DFT results

According to DD-PBE0, low-density a-InGaZnO4 containing one V_O, ρ = 4.75 g cm⁻³ (structure 2, 168 atoms per cell, E_F = E_C, μ = ½E(O2)) (remark: a learned potential made the glass; not checked against measurements; the highest saddle's energy is only estimated) has a lowest formation energy plus long-range migration barrier (charge +2) of 6.17 eV.